First-principles data

formula & space group & system & functional & remark & result & experimental value \\
\hline
GaInTe₃ & P6₃/mmc & - & DFT-PBEsol & - & formation energy -0.1 eV per atom & - \\
GaSe₂Y₃ & C2/m & - & MGGAC & - & calculated bandgap 0.0 eV & - \\
Cl₈F₃HLa₄ & Imm2 & - & r2SCAN+D3(BJ) & - & average volume per atom 24 A^3/atom & - \\
C5H10N2O2 & C2/c & - & rVV10 & - & formation energy -0.3 eV per atom & - \\
AuPb & P2₁/m & - & DFT-HSE06 & - & calculated bandgap 0.0 eV & - \\
Mo₄Ti₃ & I4/mmm & - & PET-MAD-S 1.6 (machine-learned potential) & - & formation energy -0.1 eV per atom & - \\
Mg₂MnN₄Zr & P2/m & - & DFT-PBEsol & - & average volume per atom 10 A^3/atom & - \\
Al₂CoNi & P2₁/m & - & PET-OMat-S (machine-learned potential) & - & lowest zone-center optical phonon frequency (negative if imaginary) 123.8 cm^-1 & - \\
C2H6Cd & P21/c & +2.25% shear strain between [010] and [100] & r2SCAN+D3(BJ)-ATM+SOC & - & calculated Eg^dir 4.260 eV & - \\
rhombohedral BaTiO3 & R3m & - & DFT-PBEsol & - & formation energy -3.2 eV per atom & BaTiO3 (P4mm): formation enthalpy = -1659.8 kJ/mol (298 K) \\
AgCu₂In₂Pd₃ & R3m & - & optPBE-vdW & - & D(E) averaged from about 0.2 eV below to about 0.2 eV above EF 0.362 states/eV per atom & - \\
In₂Ni₃ & P3̄m1 & - & r2SCAN-L & - & average volume per atom 16 A^3/atom & - \\
MoSe₈V₂W & Cm & -2.4% biaxial strain parallel to (100), zero out-of-plane strain & rev-vdW-DF2 & - & D(E) averaged from about 0.4 eV below to about 0.4 eV above EF 0.468 states/eV per atom; strain energy 16.05 meV/atom; avg. in-plane stress (+ = tension) -5.645 GPa & - \\
O₈V₃W & Cmmm & (001) biaxial strain, ε = -2% & DFT-PBEsol & - & magnetic moment per atom 0.4 μ_B/atom & - \\
Hg₂PbSeTe₂ & P3m1 & - & SevenNet-0 (machine-learned potential) & - & average volume per atom 38 A^3/atom & - \\
Au₅Ba₂BiSb₂ & P4̄m2 & - & DFT-HSE06 & - & D(E) averaged from about 0.2 eV below to about 0.2 eV above EF 0.259 states/eV per atom & - \\
AgEuFTe & P4/nmm & - & SOGGA & - & formation energy -1.9 eV per atom & - \\
F₈NbTl & Amm2 & - & evGW0@r2SCAN & - & onset of the high-absorption region (α ≥ 10/μm) 6.618 eV; reflectivity at 589 nm 5.322 %; refractive index at 589 nm 1.600; extinction coefficient at 589 nm 0.000; refractive index at 193 nm 1.867; extinction coefficient at 193 nm 0.133 & - \\
Mo₂NbSi₂V₃ & Pmm2 & uniaxially strained by +0.5% along [010] & HISS & - & average volume per atom 14 A^3/atom & - \\
Ga₄ScZr & P6/mmm & - & RPA@r2SCAN & - & formation energy -0.5 eV per atom & - \\
Bi₂O₂S & Pnnm & - & DFT-PBEsol & - & average volume per atom 17 A^3/atom & - \\
PuIn3 & Pm-3m & - & DFT-PBEsol & not the ground state & D_calc 10.17 g/cc; average nearest-neighbor distance ⟨dNN⟩ 3.239 angstrom; unit-cell edge length a 4.581 angstrom; average In-site bond length (12 nearest neighbors) 3.239 angstrom & density = 9.9 g/cm³ (partially ordered AuCu3 type, X-ray), a = 4.607 Å (partially ordered AuCu3 type) \\
Cd2Mg8Se3STe6 & Pm & - & PET-OMAD-S (machine-learned potential) & without LO-TO splitting & maximum zone-center phonon frequency (no LO-TO splitting) 327 cm^-1 & - \\
AgMgPt₄ & F4̄3m & - & PET-OMat-S (machine-learned potential) & - & B0 155 GPa & - \\